{"formula": "Rh2ZnIn5", "sg": "P4_2/m", "case": "point defect C_i⁰, 32-atom cell", "xc": "GGA-PBEsol", "density of states N(E) averaged over approximately E_F ± 0.4 eV [states/eV per atom]": 0.284}
{"formula": "TiCo8", "sg": "I4/mmm", "case": "point defect Ti_Co⁰ (next to 10 Co and 2 Ti), 27-atom cell", "xc": "r²SCAN", "remark": "doubtful", "density of states N(E) averaged over approximately E_F ± 0.4 eV [states/eV per atom]": 0.816, "spin polarisation near the Fermi level [%]": -57.70, "total spin magnetic moment of the cell [Bohr magnetons]": 33.09, "largest local magnetic moment (spin contribution) [Bohr magnetons]": 1.811}
{"formula": "Zr8NbMoGa6", "sg": "I-42m", "xc": "BLYP", "density of states N(E) averaged over approximately E_F ± 0.4 eV [states/eV per atom]": 0.972}
{"formula": "Ti5In11", "sg": "P4mm", "case": "Sn substituting for In (site 1 of 7), 1 in 22", "xc": "r²SCAN", "density of states N(E) averaged over approximately E_F ± 0.4 eV [states/eV per atom]": 0.511}